Calculated properties

formula  space group  system  functional  remark  result
K₂Rb₂OBr₂  I4/mmm  -  r2SCAN+D4  doubtful  orientationally averaged effective hole mass (harmonic average) 1.637 m_e
AlRu₂Sc₃(110) surface  P4/mmm  9.1 Å thin film  r2SCAN+SOC  doubtful  DOS near EF (about ±0.2 eV) 0.701 states/eV per atom
YbFe4Ge2  P42/mnm  (100) surface, 3.5 Å film  HSE03  -  magnetic moment 1.53 Bohr magnetons per atom
CoVGe(100) surface  Pnma  8.9 Å thin film  r2SCAN  -  DOS near EF (about ±0.2 eV) 0.553 states/eV per atom
IrZr(001) surface  Cmcm  8.6 Å thin film  HSE06  doubtful: it includes the strain energy of another functional's geometry  surface energy per unit area 2.27 J/m^2
Cu₂Ni₅Ru  Immm  -  r2SCAN  -  V/N 11.3 Å3/atom
PtCoGe₄  R3̄m  -  r2SCAN+rVV10  -  DOS near EF (about ±0.4 eV) 0.280 states/eV per atom
Zn₂Rb₂OS₂  C2/m  neutral interstitial oxygen (Oᵢ), 28 atoms/cell  HSE06  -  maximum host-atom displacement 0.454 Å
Ag2Cu2Al3  R3m  Co substituting for Cu (next to 6 Al and 6 Cu), 1 in 8  r2SCAN+rVV10  -  DOS near EF (about ±0.4 eV) 0.325 states/eV per atom
CsClF₂(010) surface  Pnnm  7.6 Å thin film  SCAN+rVV10  -  CBM depth below vacuum 2.62 eV
Sn₄AgAuNi₂  C2/m  neutral gold antisite on the nickel site (Au_Ni), 32-atom simulation cell, with respect to the elemental phases  r2SCAN  -  E_f 0.36 eV
In₃PSb₂(010) surface  Cm  6.7 Å thin film  r2SCAN  -  CBM depth below vacuum 4.35 eV
Bi₅Au₃Sb  P31m  -  optPBE-vdW  -  DOS near EF (about ±0.2 eV) 0.477 states/eV per atom
Ba₃SiS₅  P4̄3m  -  SevenNet-0+D3(BJ) (machine-learned potential)  -  Poisson's ratio νH in the Hill approximation 0.339; polycrystalline longitudinal sound velocity 4.091 km/s; aggregate shear-wave velocity VS 2.021 km/s; Debye temperature ΘD from the average sound velocity 215.1 K
Bi₂ZnSr  I4/mmm  neutral carbon in an interstitial position (Cᵢ), 32-atom simulation cell, with respect to the elemental phases  HSE06  doubtful: it includes the strain energy of another functional's geometry  E_f 4.75 eV
AlTa₂TiC₂  P6₃/mmc  -  GAM  -  DOS near EF (about ±0.4 eV) 0.281 states/eV per atom
V₂Mg₃O₈  Cmce  niobium substitutional on vanadium (Nb_V), 1/4 substitution  r2SCAN+rVV10  -  substitution energy E_sub -0.72 eV
Nb₄Ta₃Zr  P4/mmm  titanium substitutional on zirconium (Ti_Zr), 1/4 substitution  r2SCAN  -  a-axis length 4.698 Å; unit-cell edge length c 6.664 Å; mean distance between the dopant and its 8 nearest neighbours 2.865 Å; relative change in volume per atom -0.876 %
YNi2Al2  I4/mmm  neutral Al interstitial, 30-atom cell, from the pure elements  PET-OMat-S (machine-learned potential)  -  E_f 1.97 eV
HfPtS4  P-3m1  neutral S vacancy (next to 3 Hf), 24-atom cell  LDA  -  calculated largest Eg near the Fermi energy 0.681 eV; calculated ε(lowest unoccupied) − ε(highest occupied) 0.000 eV
CoCaSb₂(100) surface  P4/nmm  8.5 Å thin film  vdW-DF  -  magnetic moment 0.14 Bohr magnetons per atom
Mg2GeSiN4  Pmn21  In substituting for Si, 1 in 4  HSE06  -  calculated largest Eg near the Fermi energy 2.393 eV; calculated ε(lowest unoccupied) − ε(highest occupied) 0.980 eV; total spin moment per cell 1 μ_B; max. atomic spin moment ms 0.575 μ_B
CoPSe(001) surface  Pbca  11.1 Å thin film  WC  -  calculated min. direct gap 0.526 eV
Mo3PtSe3STe4  Cm  -  r2SCAN  -  V/N 23.6 Å3/atom
Ni₃Pt₄V  I4/mmm  neutral oxygen in an interstitial position (Oᵢ), 32-atom simulation cell, with respect to the elemental phases  PBEsol  -  E_f 1.01 eV
NiCo₂Ir  -  (112̄0)-cut slab, ~8 Å thick, outermost Co replaced by Pt  HSE06  doubtful: the run may have ended in a false, metastable or unconverged electronic or spin state  magnetic moment 1.10 Bohr magnetons per atom
Ag₄La₃Ba  P4/mmm  neutral lanthanum antisite on the barium site (La_Ba), 32-atom simulation cell, with respect to the elemental phases  WC  doubtful: it includes the strain energy of another functional's geometry  E_f 0.04 eV
Bi₄Ti(001) surface  C2/c  9.0 Å thin film  HSE06  -  DOS near EF (about ±0.2 eV) 0.483 states/eV per atom
HfTiSSe3  C2/m  sheet, 1 layer  SOGGA  doubtful: it includes the strain energy of another functional's geometry  ΔEf -1.22 eV/atom
FeMnTa₂  P4/mmm  -  r2SCAN  -  DOS near EF (about ±0.4 eV) 0.547 states/eV per atom; spin polarization near the Fermi level 50.87 %; max. atomic spin moment ms 1.510 μ_B
Zr4BN2  P21/m  As substituting for N, 1 in 8  r2SCAN  -  substitution energy E_sub 3.32 eV
Co₆Ti₄ScMg  I4/mmm  -  OFR2  doubtful: it includes the strain energy of another functional's geometry  ΔEf -0.39 eV/atom